Simulation summary

P vacancy near the Al₂O₃/InP(001) (In-terminated) interface, 1.9 Å into the InP from interface 2, the lower cation-terminated (001) face of InP against Al2O3, at a site bonded to 4 In by HISS (remark: one site in one model; one charge is only metastable; the same calculation in HSE06 missed its lab check) -> E(-1/-2) − EV, with EV of InP 2.12 eV, E(-2/-3) − EV, with EV of InP 2.04 eV